We ran PBEsol on MgZnSi2O6 [C2/c] and found that its average of the 8 shortest interatomic distances from the Mg site is 2.480 Å.